DFT results

crystal  symmetry  system  theory  surface energy [J/m2]
MgPa3O8  Pm-3m  (111) surface  r2SCAN meta-GGA  0.87